Computed values

According to DFT (r2SCAN), the (001) surface of UPb2TeO8 (P21/c) (11.9 Å film) has an EA of 4.1 eV.

At the DFT-PBEsol level, the (100) surface of Cs2AgBiCl6 (I4/m) (7.5 Å film) shows an EA of 3.6 eV.

According to DFT-PBEsol, the (001) face of sodium monophosphide (NaP) (P212121, no. 19) (5.0 Å film) has an EA of 1.5 eV.

According to sX-LDA, the (100) surface of InGaPSb (Pmm2) (14.7 Å film) has an EA of 4.3 eV.

At the DFT-PBEsol level, the (110) surface of β-Co2As2O7 (C2/m) (14.9 Å film) (remark: doubtful: the cells may differ in a second way, such as a distortion that only some of them made, so their differences needn't come from the stated change) shows an EA of 5.3 eV.

At the DFT-PBEsol level, the (100) face of bismuth oxyselenide (Bi2O2Se) (C2/c, no. 15) (4.1 Å film) shows an EA of 2.9 eV.

At the hybrid DFT (HSE06) level, the (110) face of Rb2PdCl3I (Amm2, no. 38) (8.2 Å film) shows an EA of 3.4 eV.

According to TM, Cl substituting for S (next to 2 Hf and 1 Zr) in a sheet of HfZrTiS6 (3.33% Cl) has an EA of 5.4 eV.

At the hybrid DFT (HSE06) level, the (10-10) face of Zn3Se2Te (P63mc, no. 186) (7.1 Å film) shows an EA of 3.4 eV.

At the DFT (LDA) level, a sheet of MoSeTe (Imm2) (2 layers) shows an EA of 4.2 eV.

At the PBEsol+D3 level, the (11-20) face of Mg2Cd3Te5 (R3m, no. 160) (4.6 Å film) shows an EA of 3.1 eV.

At the hybrid DFT (HSE06) level, the (100) face of Cs2Rb2OAt2 (I4/mmm, no. 139) (11.3 Å film) shows an EA of 1.7 eV.

At the HISS level, a sheet of H2Cd2O3 (P-3m1, no. 164) (2 layers) shows an EA of 1.9 eV.

At the vdW-DF2 level, the (001) face of NaInSi2O6 (C2/c, no. 15) (5.1 Å film) shows an EA of 5.1 eV.

According to DFT-PBEsol, the (11-20) face of UBi2O6 (P-3m1, no. 164) (5.8 Å film) has an EA of 4.3 eV.

At the DFT-PBEsol level, the (11-20) face of Cd2ZnSe3 (P3m1, no. 156) (6.3 Å film) shows an EA of 4.1 eV.